GaGeP [P3m1], +1.5% shear strain between [0001] and [11-20]; PBEsol; strain energy E$_{s}$: 0.676 meV per atom; shearing stress: 0.686 GPa
monoclinic H$_{2}$CdO$_{2}$, +2% biaxial strain in the (001) plane; r2SCAN; strain energy E$_{s}$: 1.470 meV per atom; ⟨σ$_{∥}$⟩ (tension positive): 1.135 GPa
Li$_{3}$Na$_{3}$TePo$_{2}$ [Imm2], +0.75% uniaxial strain along [001]; PBEsol; strain energy E$_{s}$: 0.141 meV per atom; uniaxial stress (tension positive): 0.209 GPa
ordered Rb$_{0.8}$K$_{0.2}$H [R$\bar{3}$m], -3% biaxial strain in the (0001) plane, other dimensions held; PET-OMat-S (machine-learned potential); strain energy E$_{s}$: 4.593 meV per atom; ⟨σ$_{∥}$⟩ (tension positive): -0.982 GPa
Al$_{3}$PAs$_{2}$ [P3m1], -1% uniaxial strain along [1-100]; r2SCAN-L; strain energy E$_{s}$: 0.662 meV per atom; uniaxial stress (tension positive): -1.186 GPa
wurtz-kesterite ZnAg$_{2}$SiS$_{4}$, +1.5% biaxial strain in the (010) plane; LDA; strain energy E$_{s}$: 3.101 meV per atom; ⟨σ$_{∥}$⟩ (tension positive): 1.678 GPa
CdCu$_{2}$SiS$_{2}$Te$_{2}$ [C2], -2% uniaxial strain along [001]; AM05+U; strain energy E$_{s}$: 1.354 meV per atom; uniaxial stress (tension positive): -0.909 GPa
zincite (ZnO), +3% shear strain between [1-100] and [11-20]; BLYP; strain energy E$_{s}$: 2.499 meV per atom; shearing stress: 1.127 GPa
rhombohedral Bi2Se3 [R-3m], -1.5% uniaxial strain along [0001]; LDA; strain energy E$_{s}$: 0.848 meV per atom; uniaxial stress (tension positive): -0.678 GPa
wurtzite InAs [P63mc], -3% biaxial strain in the (0001) plane; LDA; strain energy E$_{s}$: 20.70 meV per atom; ⟨σ$_{∥}$⟩ (tension positive): -4.168 GPa
AlBP$_{2}$ [P$\bar{4}$m2], -1.5% uniaxial strain along [110]; PBEsol; strain energy E$_{s}$: 1.427 meV per atom; uniaxial stress (tension positive): -1.819 GPa
ZnCdMg$_{2}$O$_{4}$ [R3m], +3% uniaxial strain along [0001], other dimensions held; PBEsol; strain energy E$_{s}$: 7.925 meV per atom; uniaxial stress (tension positive): 8.676 GPa
rhombohedral As$_{2}$Te$_{3}$, -4.5% uniaxial strain along [0001]; LDA; strain energy E$_{s}$: 8.859 meV per atom; uniaxial stress (tension positive): -2.376 GPa
BeO [P42/mnm], +4.5% uniaxial strain along [100], other dimensions held; MACE-MPA-0+D3(BJ) (machine-learned potential); strain energy E$_{s}$: 14.89 meV per atom; uniaxial stress (tension positive): 14.44 GPa
wurtzite ZnTe [P63mc], -0.75% biaxial strain in the (10-10) plane; r2SCAN; strain energy E$_{s}$: 0.978 meV per atom; ⟨σ$_{∥}$⟩ (tension positive): -0.736 GPa
SrCaSb4 [P-1], +0.5% biaxial strain in the (001) plane; PET-OMat-S (machine-learned potential); strain energy E$_{s}$: 0.334 meV per atom; ⟨σ$_{∥}$⟩ (tension positive): 0.344 GPa
CdZn3W4O16 [P2], -1% biaxial strain in the (100) plane; PBEsol; strain energy E$_{s}$: 1.520 meV per atom; ⟨σ$_{∥}$⟩ (tension positive): -2.179 GPa
Al$_{4}$NP$_{2}$As [Pmm2], -0.5% uniaxial strain along [001]; LDA; strain energy E$_{s}$: 0.114 meV per atom; uniaxial stress (tension positive): -0.368 GPa
zinc blende BeS [F$\bar{4}$3m], -1% biaxial strain in the (110) plane; OFR2; strain energy E$_{s}$: 2.083 meV per atom; ⟨σ$_{∥}$⟩ (tension positive): -2.211 GPa
AlGa$_{2}$InSb$_{4}$ [I$\bar{4}$], +2% uniaxial strain along [110]; r2SCAN+SOC; strain energy E$_{s}$: 2.909 meV per atom; uniaxial stress (tension positive): 1.514 GPa
In$_{3}$Ni$_{2}$ [P$\bar{3}$m1], +2% biaxial strain in the (11-20) plane, other dimensions held; PET-OMAD-S (machine-learned potential); strain energy E$_{s}$: 9.967 meV per atom; ⟨σ$_{∥}$⟩ (tension positive): 4.367 GPa
Al$_{2}$AgLiSe$_{4}$ [I$\bar{4}$2m], +5.4% shear strain between [110] and [001]; PBEsol; strain energy E$_{s}$: 4.110 meV per atom; shearing stress: 1.050 GPa
Mg2ZnN2 [I4/mmm], -3.6% biaxial strain in the (100) plane, other dimensions held; LDA; strain energy E$_{s}$: 38.15 meV per atom; ⟨σ$_{∥}$⟩ (tension positive): -15.88 GPa
Sc3In2Al2N7 [R-3m], -1% biaxial strain in the (0001) plane; r2SCAN; strain energy E$_{s}$: 3.562 meV per atom; ⟨σ$_{∥}$⟩ (tension positive): -5.364 GPa